DFT results

formula	space group	functional	bulk modulus B [GPa]
EuGeN2	P3m1	PET-OMat-S (machine-learned potential)	83